Computed values

formula  system  theory  remark  equilibrium defect charge at E<sub>F</sub> − E<sub>V</sub> = 0, referenced to the 4H-SiC valence band [e]  lowest-formation-energy charge state at the 4H-SiC conduction band minimum [e]
interstitial C defect in the near-interface region of a SiO<sub>2</sub>/4H-SiC(1-100) stack  5.7 Å into the amorphous SiO2 from interface 1, bonded to 1 O + 1 Si at charge +2, bonded to 1 O + 2 Si at charge -2  TASK  one site in one model; shallow levels aren't counted; includes a wider rearrangement of the stack  2  -1